First-principles data

Task: estimate the MACE-MPA-0 (machine-learned potential) result for Ta2TiC3 (Immm).
Answer: energy of mixing from TaC and TiC in the Fm-3m structure -64.37 meV/atom